Calculated properties

Within transition-state theory on rev-vdW-DF2//r²SCAN+rVV10, the reaction [C4H9S]* + MoCl5 → Cl* + [C4H9S]MoCl4 at a full inhibitor layer of butanethiol (bound by BuSH + OH* → C4H9S* + H2O; 5.7 per nm²) on OH-covered wurtzite CoO(0001) (5.7 bridging OH/nm²) as a model for the native oxide on Co (1.40 nm² cell, gas at 10 Pa) (remark: not checked against measurements; a higher saddle may lie on the way; from a constrained structure, not a true saddle; its electronic state is in doubt; this method nearly closes the oxide's gap; with estimated vibrations) is found to have an Arrhenius parameter E_a for the rate constant from the adsorbed state at 400 °C of 2.30 eV, a log10 of the first-order rate constant for reaction of the adsorbed species, in s⁻¹, at 400 °C of -4.8 and a log10 of the reaction probability at 400 °C of -17.1.